First-principles data

* thallium palladium fluoride TlPd2F5 [Imma, #74]: r²SCAN shifted to the HSE06 gap static index of refraction (electronic only) 1.88, electronic part of the relative permittivity (ε_el) 3.54, optical constant n at 589 nm 1.96, long-wavelength birefringence 0.081, birefringence Δn at 589 nm 0.090, photon energy at which the direct absorption coefficient reaches 1 μm⁻¹ 2.68 eV